Computed values

We ran PBEsol on HSE06 geometries on a complex of a chlorine dopant on an oxygen site and a magnesium dopant on a zirconium site in monoclinic ZrO₂ [P2₁/c, monoclinic] (charge 0, spin 1/2, on the O site with 3 Zr at a mean 2.09 Å, about C1 symmetry, nucleus: Zr with 7 O at 2.05 to 2.33 Å, 2.15 Å from the atom with the most spin) (remark: this charge is never the stable one; the isotropic part lacks core polarization) and found that its anisotropic component (A∥ − A_iso)/2 of the ⁹¹Zr hyperfine tensor is 0.28 MHz.

When an ordered monolayer of the carboxylic acid C7H6O2 (R-COOH → RCOO* + ½ H2, R = phenyl) on bare (110)-oriented NiAl surface is calculated with optB88-vdW on rev-vdW-DF2 geometries (remark: this kind of calculation missed its lab check), the packing density with the lower energy per molecule (3.46 vs. 4.33) is 4.33 molecules/nm².

We ran HSE06 ΔSCF on r2SCAN+rVV10 geometries on an O atom (bonded to 2 O) of intact adsorbed O3 on monoclinic HfO₂(1̄11) fluorinated to 18.3 F atoms/nm² (coverage 0.76 per nm²) (remark: its lab check passed, but had no case like this; the surface is metastable, as it has a lower form; less sure, as electrons probably drifted into a level that the hole pulls down; functionals disagree widely) and found that its EB(O 1s) (adsorbate-free surface E_vac = 0, calibrated to one experimental line) is 546.02 eV and its ΔEB(O 1s) relative to the substrate line is 8.07 eV.

When a complex of a hafnium dopant on an indium site and a fluorine interstitial in c-In₂O₃ (charge +1, spin 1/2, on the In site with 6 O at a mean 2.19 Å, about C1 symmetry, nucleus: O with 1 Hf at 2.12 Å, 2 In at 2.13 to 2.34 Å and 1 F at 2.23 Å, with the most spin) is calculated with r2SCAN on HSE06 geometries (remark: a lower, rearranged state exists; in a test radical the isotropic part was over 25% off the all-electron value), the ¹⁷O Fermi contact term is -99.1 MHz and the ¹⁷O anisotropic HFCC A_aniso (A∥ = A_iso + 2A_aniso) is -118 MHz.

When the reaction Hf-O + CH3OH → Hf-OCH3 + H-O of one molecule with one Hf-O bond in HfSiO₄ with an amorphous structure (at one 2.11 Å bond picked as typical, with the attacked Hf bonded to 6 O, and the leaving O to 1 Si and 2 Hf at angles of 92° and 135° to the bond) is calculated with r2SCAN+rVV10 (remark: this method missed its lab check on reaction energies; a learned potential made the glass; other bonds change too; the search is unsure in glasses with a metal; the attacked bond doesn't fully break), the reaction Gibbs energy at 25 °C and 1 bar partial pressure of each gas is 1.95 eV, the reaction Gibbs energy at 400 °C and 1 bar partial pressure of each gas is 2.73 eV and the reaction Gibbs energy at 900 °C and 1 bar partial pressure of each gas is 3.73 eV.

We ran DFT-PBEsol on the [112̄]-oriented open step on the titanium-terminated (111) face of TiN [Fm3̄m, cubic] (unreconstructed, one layer high, from the vicinal (375) surface with terraces 7.4 Å wide, second lowest-energy edge termination in PBEsol at midway chemical potentials, whose least coordinated atom is Ti with 2 neighbours, stoichiometric, mean over the Ti atoms with 3 neighbours within 2.53 Å) and found that its displacement Δz from the ideal bulk site along the outward normal of the vicinal surface is -0.10 Å, its mean bond strain with respect to the bulk crystal is -3.9 % and its mean energy of the filled d states (EF set to zero) is -2.52 eV.

We ran r2SCAN with HSE06 band edges on a lead dopant on a gallium site in GaP (in the growth that favours it most, with chemical potentials relative to the elements of -0.04 eV for Pb and -1 eV for Ga) (remark: not checked against measurements) and found that its defect formation energy of the +1 charge state for EF at the valence band edge is 0.21 eV and its defect formation energy of the -1 charge state for EF at the valence band edge is 3.73 eV.

We ran RPBE ΔSCF on r2SCAN+rVV10 geometries on an O atom (in O3Ru; bonded to Ru) of reacted RuO4 (split into O3Ru (on Al) and O (on Al)) on pristine Al(111) (coverage 0.91 per nm²) (remark: its lab check passed, but had no case like this; other products may be lower) and found that its O 1s core-level binding energy relative to EF (calibrated against one experimental peak) is 529.49 eV.

We ran TASK on r2SCAN geometries on Cd-doped InAlP₂ (P-4m2, 1.4×10²¹ cm⁻³, 12.5% of Al sites substituted) (ordered alloy, periodic array of neutral dopants, at the undoped r2SCAN lattice, no spin-orbit coupling) (remark: the same calculation in HSE06 missed its lab check; the band edge that is followed isn't the host's outermost in this method) and found that its calculated shift in bandgap energy from the undoped to the doped crystal (host-like band edges) is -0.024 eV.

When rutile GeO₂ (P42/mnm) containing 7.5×10²⁰ cm⁻³ substitutional H on O sites (1.04% site fraction) (periodic array of neutral dopants, at the undoped r2SCAN lattice, no spin-orbit coupling) is calculated with DFT-r2SCAN (remark: not checked against measurements), the host-core-aligned shift of the valence band maximum (VBM) with doping is -0.030 eV, the VBM spectral weight is 96 %, the projection of the VBM state onto H is 0.0 %, the dopant-induced CB edge shift (host-core reference) is 0.100 eV, the spectral weight retained by the conduction band edge is 97 % and the hydrogen character of the conduction band edge is 0.8 %.

We ran rev-vdW-DF2 on the reaction RuCl2(CO)3* → RuCl2(CO)2* + CO* on Al-terminated RuAl(100) precovered with 3.7 C2H5 per nm² (1.07 nm² cell) (remark: this method missed its lab check on clean surfaces' barriers; it binds differently on the clean surface) and found that its ETS(covered) − ETS(clean), both relative to the gas phase is 1.13 eV.

When nitrogen on the oxygen site near the interface of a-Al₂O₃ on a-InGa₃Zn₂O₈ (0.2 Å into the amorphous InGa3Zn2O8 from interface 1, at a site bonded to 1 Al + 1 Ga + 1 Zn) is calculated with DFT-HSE06 (remark: one site in one model; the glass itself may hold the carrier; this method missed its lab check), the ε(0/-1) − E_VBM, a-InGa₃Zn₂O₈ is 2.44 eV, the Ec − E(0/-1), amorphous InGa₃Zn₂O₈ is 0.42 eV, the ε(0/-1) − E_VBM, a-Al₂O₃ is 2.18 eV and the Ec − E(0/-1), amorphous Al₂O₃ is 3.26 eV.

When bilayer MoSSe along the AbA BcB → AbA CaC sliding path (bottom layer Se-Mo-S, top layer S-Mo-Se, read upward) (at +4% biaxial strain, sites lettered from the bottom, anions in capitals) is calculated with DFT (LDA) (remark: not checked against measurements), the lattice constant set equal to that of the correspondingly strained monolayer is 3.309 Å, the 2D elastic stiffness c11 (single layer) is 100.4 N/m and the 2D elastic stiffness c12 (single layer) is 23.6 N/m.

We ran HISS on interstitial-type Si defect near the boundary of a SiO₂ layer on Si₃N₄ (2.4 Å into the amorphous Si3N4 from interface 1, bonded to 2 N + 1 O + 1 Si at charge +2, bonded to 2 N + 1 Si at charge -2, Fermi level at the VBM of amorphous Si3N4, against Si) (remark: one site in one model; not checked against measurements) and found that its E_form(q = +2) is -1.53 eV.

We ran r2SCAN+rVV10 on an isolated MgO(100) slab of 7 cation planes built from the B1 (Fm-3m) phase (3×3 cell, bare, doped with 1 Ba for Mg per 79 Å² cell, dopants in the second cation layer) (remark: not checked against measurements) and found that its average bond-vector distortion on doping, cation layer 1 counted from the dopant side is 0.17 Å, its average bond-vector distortion on doping, cation layer 2 counted from the dopant side is 0.14 Å, its average bond-vector distortion on doping, cation layer 3 counted from the dopant side is 0.04 Å, its average bond-vector distortion on doping, cation layer 4 counted from the dopant side is 0.01 Å, its average bond-vector distortion on doping, cation layer 5 counted from the dopant side is 0.00 Å and its average bond-vector distortion on doping, cation layer 6 counted from the dopant side is 0.00 Å.

When gaseous Mo(SiCl3)Cp2Cl is calculated with ωB97X-D3(BJ), the μ_tot is 7.91 D.